{"compound": "adsorbed SiF on the Ni/Si-terminated (111) surface of NiSi", "system": "1.16 nm² cell", "method": "rev-vdW-DF2", "remark": "not checked against measurements; the surface itself rearranges; at best metastable in rev-vdW-DF2", "average formation energy ΔE_form per adsorbed species at 11.2 adsorbates/nm², with gaseous HF, SiH4 and H2 as references [eV]": -1.36}
{"compound": "Cl-covered W(110) surface (atomic Cl adlayer)", "system": "1.14 nm² cell", "method": "RPBE//rev-vdW-DF2", "remark": "lies above a mixture of thinner and denser layers in rev-vdW-DF2", "average formation energy per adsorbate at a coverage of 11.4 nm⁻², relative to gas-phase Cl2 [eV]": -1.64}
{"compound": "layer of atomically adsorbed phosphorus on the (110) face of tetragonal MoSi2 terminated by molybdenum and silicon", "system": "1.25 nm² cell", "method": "rev-vdW-DF2", "remark": "not checked against measurements", "mean formation energy per adsorbate at 0.8 per nm², against PH3(g) and H2(g) [eV]": -1.73, "mean formation energy per adsorbate at 2.4 per nm², against PH3(g) and H2(g) [eV]": -1.59, "mean formation energy per adsorbate at 5.6 per nm², against PH3(g) and H2(g) [eV]": -1.30, "mean formation energy per adsorbate at 8.0 per nm², against PH3(g) and H2(g) [eV]": -1.04, "mean formation energy per adsorbate at 11.2 per nm², against PH3(g) and H2(g) [eV]": -0.85, "mean formation energy per adsorbate at 13.6 per nm², against PH3(g) and H2(g) [eV]": -0.68}
{"compound": "C2H5/γ-TiAl(110) (Al-terminated)", "system": "1.37 nm² cell", "method": "r2SCAN+rVV10//rev-vdW-DF2", "remark": "not checked against measurements; the surface itself rearranges; the slab's lower magnetic state isn't used", "mean formation energy per adsorbate at 2.2 per nm², against CH4(g) and H2(g) [eV]": 1.32, "mean formation energy per adsorbate at 2.9 per nm², against CH4(g) and H2(g) [eV]": 1.30, "mean formation energy per adsorbate at 3.7 per nm², against CH4(g) and H2(g) [eV]": 1.31, "mean formation energy per adsorbate at 4.4 per nm², against CH4(g) and H2(g) [eV]": 1.31, "mean formation energy per adsorbate at 5.1 per nm², against CH4(g) and H2(g) [eV]": 1.33, "mean formation energy per adsorbate at 5.8 per nm², against CH4(g) and H2(g) [eV]": 1.34}
{"compound": "an adlayer of CH3O on Mo(321)", "system": "1.11 nm² cell", "method": "RPBE//rev-vdW-DF2", "remark": "the surface itself rearranges; a forced packing, past saturation", "average formation energy ΔE_form per adsorbed species at 16.2 adsorbates/nm², with gaseous CH4, H2O and H2 as references [eV]": 2.18}
{"compound": "CH adsorbed on Si-terminated tetragonal WSi2(112)", "system": "1.24 nm² cell", "method": "rev-vdW-DF2", "remark": "not checked against measurements", "mean formation energy per adsorbate at 0.8 per nm², against CH4(g) and H2(g) [eV]": 0.76, "mean formation energy per adsorbate at 3.2 per nm², against CH4(g) and H2(g) [eV]": 0.85, "mean formation energy per adsorbate at 9.6 per nm², against CH4(g) and H2(g) [eV]": 1.26}
{"compound": "adlayer of TaCp on Al-terminated Al3Ta(110)", "system": "1.4 nm² cell", "method": "r2SCAN+rVV10//rev-vdW-DF2", "remark": "not checked against measurements; lies above a mixture of thinner and denser layers in rev-vdW-DF2; may be too high, as it was run without spin", "ΔEf per adsorbate at 2.2 nm^-2 vs. Ta(s), CH4(g), H2(g), mean [eV]": 5.36, "ΔEf per adsorbate at 3.6 nm^-2 vs. Ta(s), CH4(g), H2(g), mean [eV]": 5.58}
{"compound": "Br-covered Mo3Si(110) surface with Si termination (atomic Br adlayer)", "system": "1.35 nm² cell", "method": "rev-vdW-DF2", "remark": "not checked against measurements; the surface itself rearranges", "average formation energy per adsorbate at a coverage of 10.3 nm⁻², relative to gas-phase Br2 [eV]": -1.23}
{"compound": "an adlayer of atomic O on Mo/N-terminated β-Mo2N(001)", "system": "1.08 nm² cell", "method": "optB88-vdW//rev-vdW-DF2", "remark": "not checked against measurements; the surface itself rearranges", "average formation energy per adsorbate at a coverage of 13.0 nm⁻², relative to gas-phase O2 [eV]": -2.99}
{"compound": "an adlayer of SiCl on Rh(211)", "system": "1.07 nm² cell", "method": "optB88-vdW//rev-vdW-DF2", "average formation energy ΔE_form per adsorbed species at 0.9 adsorbates/nm², with gaseous SiH4, HCl and H2 as references [eV]": -3.52, "average formation energy ΔE_form per adsorbed species at 2.8 adsorbates/nm², with gaseous SiH4, HCl and H2 as references [eV]": -3.51, "average formation energy ΔE_form per adsorbed species at 3.7 adsorbates/nm², with gaseous SiH4, HCl and H2 as references [eV]": -3.37, "average formation energy ΔE_form per adsorbed species at 5.6 adsorbates/nm², with gaseous SiH4, HCl and H2 as references [eV]": -3.12, "average formation energy ΔE_form per adsorbed species at 7.5 adsorbates/nm², with gaseous SiH4, HCl and H2 as references [eV]": -2.99, "average formation energy ΔE_form per adsorbed species at 9.4 adsorbates/nm², with gaseous SiH4, HCl and H2 as references [eV]": -2.74}
{"compound": "an adlayer of NH on N-terminated ε-TaN(10-11)", "system": "1.12 nm² cell", "method": "RPBE//rev-vdW-DF2", "remark": "not checked against measurements; the surface itself rearranges", "mean formation energy per adsorbate at 12.5 per nm², against NH3(g) and H2(g) [eV]": 0.56}
{"compound": "an adlayer of hfac on Ru(0001)", "system": "1.59 nm² cell, hfac: hexafluoroacetylacetonate", "method": "optB88-vdW//rev-vdW-DF2", "remark": "not checked against measurements", "average formation energy per adsorbate at a coverage of 0.6 nm⁻², relative to gas-phase H2O, CH4, HF and H2 [eV]": 7.38, "average formation energy per adsorbate at a coverage of 1.3 nm⁻², relative to gas-phase H2O, CH4, HF and H2 [eV]": 7.36, "average formation energy per adsorbate at a coverage of 1.9 nm⁻², relative to gas-phase H2O, CH4, HF and H2 [eV]": 7.38, "average formation energy per adsorbate at a coverage of 2.5 nm⁻², relative to gas-phase H2O, CH4, HF and H2 [eV]": 7.77, "average formation energy per adsorbate at a coverage of 3.1 nm⁻², relative to gas-phase H2O, CH4, HF and H2 [eV]": 8.18}
{"compound": "CH(ads) on Ir(211)", "system": "1.09 nm² cell", "method": "optB88-vdW//rev-vdW-DF2", "mean formation energy per adsorbate at 0.9 per nm², against CH4(g) and H2(g) [eV]": 0.51, "mean formation energy per adsorbate at 3.7 per nm², against CH4(g) and H2(g) [eV]": 0.60, "mean formation energy per adsorbate at 5.5 per nm², against CH4(g) and H2(g) [eV]": 0.62, "mean formation energy per adsorbate at 7.3 per nm², against CH4(g) and H2(g) [eV]": 0.71, "mean formation energy per adsorbate at 9.1 per nm², against CH4(g) and H2(g) [eV]": 0.83, "mean formation energy per adsorbate at 11.0 per nm², against CH4(g) and H2(g) [eV]": 0.93}
{"compound": "P-covered CoSi2(111) surface with Si termination (atomic P adlayer)", "system": "1.12 nm² cell", "method": "r2SCAN+rVV10//rev-vdW-DF2", "remark": "not checked against measurements", "mean formation energy per adsorbate at 0.9 per nm², against PH3(g) and H2(g) [eV]": -0.61, "mean formation energy per adsorbate at 2.7 per nm², against PH3(g) and H2(g) [eV]": -0.83, "mean formation energy per adsorbate at 5.4 per nm², against PH3(g) and H2(g) [eV]": -0.76, "mean formation energy per adsorbate at 8.1 per nm², against PH3(g) and H2(g) [eV]": -0.73, "mean formation energy per adsorbate at 10.8 per nm², against PH3(g) and H2(g) [eV]": -0.65, "mean formation energy per adsorbate at 13.5 per nm², against PH3(g) and H2(g) [eV]": -0.56}
{"compound": "NH adlayer on the Si-terminated IrSi(011) surface (axes b < a < c)", "system": "1.57 nm² cell", "method": "r2SCAN+rVV10//rev-vdW-DF2", "remark": "not checked against measurements; the surface itself rearranges; at best metastable in rev-vdW-DF2; the thin slab's top layer has slid", "mean formation energy per adsorbate at 17.8 per nm², against NH3(g) and H2(g) [eV]": 0.79}
{"compound": "adsorbed NH2 on the Al/Sc-terminated (111) surface of Al3Sc", "system": "1.16 nm² cell", "method": "r2SCAN+rVV10//rev-vdW-DF2", "remark": "not checked against measurements; the surface itself rearranges; at best metastable in rev-vdW-DF2", "mean formation energy per adsorbate at 13.8 per nm², against NH3(g) and H2(g) [eV]": -0.33}
{"compound": "layer of Si adatoms on the Si-terminated (111) surface of NiSi2", "system": "1.15 nm² cell", "method": "RPBE//rev-vdW-DF2", "remark": "not checked against measurements", "mean formation energy per adsorbate at 0.9 per nm², against SiH4(g) and H2(g) [eV]": 0.02, "mean formation energy per adsorbate at 2.6 per nm², against SiH4(g) and H2(g) [eV]": 0.10, "mean formation energy per adsorbate at 7.8 per nm², against SiH4(g) and H2(g) [eV]": 0.14, "mean formation energy per adsorbate at 15.6 per nm², against SiH4(g) and H2(g) [eV]": 0.16}
{"compound": "adsorbed layer of SiF on Si-terminated C54-TiSi2(111)", "system": "1.36 nm² cell", "method": "RPBE//rev-vdW-DF2", "remark": "not checked against measurements; at best metastable in rev-vdW-DF2", "average formation energy ΔE_form per adsorbed species at 5.9 adsorbates/nm², with gaseous HF, SiH4 and H2 as references [eV]": -1.02}
{"compound": "an adlayer of Cp on Si-terminated PtSi(011) (axes b < a < c)", "system": "1.58 nm² cell", "method": "RPBE//rev-vdW-DF2", "remark": "not checked against measurements", "mean formation energy per adsorbate at 0.6 per nm², against CH4(g) and H2(g) [eV]": 6.20, "mean formation energy per adsorbate at 1.3 per nm², against CH4(g) and H2(g) [eV]": 6.20, "mean formation energy per adsorbate at 1.9 per nm², against CH4(g) and H2(g) [eV]": 6.24, "mean formation energy per adsorbate at 2.5 per nm², against CH4(g) and H2(g) [eV]": 6.30, "mean formation energy per adsorbate at 3.2 per nm², against CH4(g) and H2(g) [eV]": 6.38, "mean formation energy per adsorbate at 3.8 per nm², against CH4(g) and H2(g) [eV]": 6.48}
{"compound": "an adlayer of OH on Cu(111)", "system": "0.9 nm² cell", "method": "optB88-vdW//rev-vdW-DF2", "remark": "at best metastable in rev-vdW-DF2", "mean formation energy per adsorbate at 11.1 per nm², against H2O(g) and H2(g) [eV]": 0.04}
{"compound": "N(CH3)2/θ-CuAl2(001), Al-terminated surface", "system": "1.46 nm² cell", "method": "r2SCAN+rVV10//rev-vdW-DF2", "remark": "not checked against measurements", "average formation energy ΔE_form per adsorbed species at 0.7 adsorbates/nm², with gaseous CH4, NH3 and H2 as references [eV]": 0.89, "average formation energy ΔE_form per adsorbed species at 1.4 adsorbates/nm², with gaseous CH4, NH3 and H2 as references [eV]": 1.02, "average formation energy ΔE_form per adsorbed species at 2.1 adsorbates/nm², with gaseous CH4, NH3 and H2 as references [eV]": 0.99, "average formation energy ΔE_form per adsorbed species at 2.7 adsorbates/nm², with gaseous CH4, NH3 and H2 as references [eV]": 1.08, "average formation energy ΔE_form per adsorbed species at 3.4 adsorbates/nm², with gaseous CH4, NH3 and H2 as references [eV]": 1.05, "average formation energy ΔE_form per adsorbed species at 4.1 adsorbates/nm², with gaseous CH4, NH3 and H2 as references [eV]": 1.07}
{"compound": "C-covered Mo5Si3(110) surface with Si termination (atomic C adlayer)", "system": "1.01 nm² cell", "method": "r2SCAN+rVV10//rev-vdW-DF2", "remark": "not checked against measurements; the surface itself rearranges", "mean formation energy per adsorbate at 8.0 per nm², against CH4(g) and H2(g) [eV]": 2.50, "mean formation energy per adsorbate at 9.9 per nm², against CH4(g) and H2(g) [eV]": 2.51, "mean formation energy per adsorbate at 11.9 per nm², against CH4(g) and H2(g) [eV]": 2.60, "mean formation energy per adsorbate at 12.9 per nm², against CH4(g) and H2(g) [eV]": 2.65}